r²SCAN+rVV10 predicts that MoOCl₄ on an otherwise clean Ru(0001) surface (coverage 0.99 per nm², reacted: split into MoOCl (on Ru) and 3 × Cl (on Ru), 3 Mo-Cl bonds opened) has a nonlocal dispersion term of the adsorption energy of -0.96 eV.